zircon-type scandium orthovanadate in #141, neutral oxygen monovacancy, μ_O at the O-rich limit / r²SCAN / unrelaxed formation energy E$_{f}$: 5.73 eV / variation of the total magnetic moment: 0.0 μB
monoclinic SrY$_{2}$Si$_{3}$O$_{10}$ in #11, neutral yttrium monovacancy, μ_Y at the Y-rich limit / r²SCAN / unrelaxed formation energy E$_{f}$: 16.80 eV
tetragonal ordered Ge$_{0.5}$Si$_{0.5}$S$_{2}$ in #82, neutral germanium monovacancy, μ_Ge at the Ge-rich limit / r²SCAN / unrelaxed formation energy E$_{f}$: 6.25 eV
hexagonal Y$_{3}$PtIn$_{3}$Sn$_{2}$ in #189, neutral tin monovacancy, μ_Sn at the Sn-rich limit / r²SCAN / unrelaxed formation energy E$_{f}$: 1.63 eV
orthorhombic CaCTeO$_{5}$ in #61, neutral carbon monovacancy, μ_C at the C-rich limit / r²SCAN / unrelaxed formation energy E$_{f}$: 10.08 eV / variation of the total magnetic moment: 0.0 μB
hexagonal Hf$_{6}$NiGa$_{2}$ in #189, neutral gallium monovacancy, μ_Ga at the Ga-rich limit / r²SCAN / unrelaxed formation energy E$_{f}$: 3.59 eV
C in Fd-3m, neutral C vacancy, C-rich / r²SCAN / unrelaxed formation energy E$_{f}$: 7.09 eV / variation of the total magnetic moment: 0.0 μB
rhombohedral Sr$_{6}$CaZr(BO$_{3}$)$_{6}$ in #148, neutral calcium monovacancy, μ_Ca at the Ca-rich limit / r²SCAN / unrelaxed formation energy E$_{f}$: 11.64 eV
cubic ZnMn$_{2}$S$_{4}$ in #227, neutral manganese monovacancy, μ_Mn at the Mn-rich limit / r²SCAN / unrelaxed formation energy E$_{f}$: 4.19 eV
BaCuSb in P63/mmc, neutral Sb vacancy, Sb-rich / r2SCAN+rVV10 / unrelaxed formation energy E$_{f}$: 4.21 eV
tetragonal Dy$_{2}$Pd$_{2}$Pb in #127, neutral lead monovacancy, μ_Pb at the Pb-rich limit / r²SCAN / unrelaxed formation energy E$_{f}$: 2.32 eV
tetragonal TiSnO$_{4}$ in #109, neutral titanium monovacancy, μ_Ti at the Ti-rich limit / r²SCAN / unrelaxed formation energy E$_{f}$: 17.48 eV / variation of the total magnetic moment: 2 μB
Na2CuGaF7 in C2/c, neutral Cu vacancy, site 4b at 0 0.5 0, Cu-rich / r²SCAN / unrelaxed formation energy E$_{f}$: 5.20 eV
tetragonal HoTiGe in #129, neutral holmium monovacancy, μ_Ho at the Ho-rich limit / r²SCAN / unrelaxed formation energy E$_{f}$: 3.58 eV
monoclinic SrTiGeO$_{5}$ in #14, neutral germanium monovacancy, μ_Ge at the Ge-rich limit / r²SCAN / unrelaxed formation energy E$_{f}$: 11.58 eV / variation of the total magnetic moment: 2 μB
orthorhombic Ru$_{3}$Al$_{2}$B$_{2}$ in #65, neutral aluminum monovacancy, μ_Al at the Al-rich limit / r²SCAN / unrelaxed formation energy E$_{f}$: 2.94 eV
Ruddlesden–Popper NaPrTiO$_{4}$, neutral praseodymium monovacancy, μ_Pr at the Pr-rich limit / r²SCAN / unrelaxed formation energy E$_{f}$: 14.54 eV
Mg2GaPN4 in Pmn21, neutral Ga vacancy, Ga-rich / r²SCAN / unrelaxed formation energy E$_{f}$: 7.79 eV
beta-sodium acid sulfate, neutral sulfur monovacancy, μ_S at the S-rich limit / r²SCAN / unrelaxed formation energy E$_{f}$: 14.35 eV / variation of the total magnetic moment: 2 μB
CaMgGeO$_{4}$ olivine, neutral calcium monovacancy, μ_Ca at the Ca-rich limit / r²SCAN / unrelaxed formation energy E$_{f}$: 12.07 eV
Ca2Hf7O16 in R-3, neutral Hf vacancy, site 18f at 0.0 0.37 0.89, Hf-rich / r²SCAN / unrelaxed formation energy E$_{f}$: 18.34 eV / variation of the total magnetic moment: 2 μB
orthorhombic Cu$_{2}$Sc$_{2}$O$_{5}$ in #33, neutral scandium monovacancy, 4a site (0.21, 0.28, 0.39), Sc-rich conditions / r²SCAN / unrelaxed formation energy E$_{f}$: 13.33 eV
orthorhombic Ta$_{2}$NiS$_{5}$ (tantalum nickel sulfide) in #63, neutral tantalum monovacancy, μ_Ta at the Ta-rich limit / r2SCAN+rVV10 / unrelaxed formation energy E$_{f}$: 6.83 eV
tetragonal KNaGdTaO$_{5}$ in #129, neutral gadolinium monovacancy, μ_Gd at the Gd-rich limit / r²SCAN / unrelaxed formation energy E$_{f}$: 15.27 eV